Calculated properties

Formula & Case & Method & Remark & out-of-plane dielectric constant between fields of ±1 MV/cm & Field-induced polarization perpendicular to the film at 1 MV/cm [μC cm⁻²] & ESD (1 MV/cm, field normal to film) [J/cm³] \\
\hline
anatase TiO2 & (001) film at -2% biaxial strain, space group I41/amd, the ideal anatase cell's axes a ≤ b, single domain at 0 K and fixed strain & LDA & the same calculation in r2SCAN+rVV10 missed its lab check & 26.9 & 2.29 & 1.15 \\